At the DFT-r2SCAN level, an interstitial O<sub>2</sub> molecule in a-InGaZnO of composition In:Ga:Zn = 5:1:3 (charge -1, as a superoxide ion, with O bonded to Zn at 2.09 Å, Zn at 2.16 Å, and O bonded to In at 2.47 Å) (remark: a learned potential made the glass) shows an O–O bond distance of 1.333 Å, a highest local vibrational mode frequency of the defect (harmonic, frozen host) of 1132 cm⁻¹ and an average Bader effective charge of the O in question of -0.42 e.